Computed values

r²SCAN+rVV10 and r²SCAN run on thallium fluoride (TlF) (space group No. 57) finished: strongest infrared line = 222 cm-1, strongest infrared line's intensity = 241 km/mol, total infrared intensity = 603 km/mol, highest polar longitudinal frequency = 343 cm-1
PBEsol+SOC run on CaBi (space group No. 194) finished: plasma energy = 4.3 eV, root mean square Fermi speed = 0.96 ×10⁶ m/s, coupling weighted logarithmic mean phonon energy = 11 meV, coupling weighted root mean square phonon energy = 13 meV, lambda times mean square phonon energy = 42 meV², phonon energy below which half of lambda lies = 9.7 meV
r²SCAN+rVV10 run on USb₂O₆ (space group No. 12), at 300 K finished: lattice thermal conductivity within one 100 nm grain (a) = 2.8 W/(m K), lattice thermal conductivity within one 100 nm grain (b) = 7.2 W/(m K), lattice thermal conductivity within one 100 nm grain (c) = 1.4 W/(m K)
r²SCAN+rVV10 run on barium hydride iodide (BaHI) (space group No. 129) finished: rms displacement along one axis at 298 K (Ba) = 0.112 Å, rms displacement along one axis at 298 K (H) = 0.173 Å, rms displacement along one axis at 298 K (I) = 0.124 Å